- hexagonal gallium nitride, Ga-site Ca neighboring Ga-site Al, charge 0, spin 1/2, about C1 symmetry, nucleus: Ga with 4 N at 1.92 to 1.96 Å, 1.96 Å from the atom with the most spin: r²SCAN on HSE06 geometries (remark: the isotropic part lacks core polarization; in a test radical the isotropic part was over 25% off the all-electron value) isotropic ⁶⁹Ga hyperfine coupling a -91.6 MHz, axial ⁶⁹Ga hyperfine coupling b (A∥ = a + 2b) 2.20 MHz
- zinc-blende gallium arsenide, Ga-site Si neighboring As-site O, charge +1, spin 1/2, about C1 symmetry, nucleus: Ga with 4 As at 2.45 to 2.47 Å, 4.09 Å from the atom with the most spin: PBEsol on HSE06 geometries (remark: this charge is never the stable one; the isotropic part lacks core polarization) isotropic ⁶⁹Ga hyperfine coupling a 101 MHz, axial ⁶⁹Ga hyperfine coupling b (A∥ = a + 2b) 3.99 MHz
- monoclinic gallium(III) oxide, Ga-site Tc, charge +2, spin 1, on the Ga site with 6 O at a mean 2.00 Å, about C1 symmetry, nucleus: Ga with 6 O at 1.91 to 2.18 Å, 3.17 Å from the atom with the most spin: r²SCAN on HSE06 geometries (remark: the isotropic part lacks core polarization; in a test radical the isotropic part was over 25% off the all-electron value) isotropic ⁶⁹Ga hyperfine coupling a 38.5 MHz, axial ⁶⁹Ga hyperfine coupling b (A∥ = a + 2b) 1.55 MHz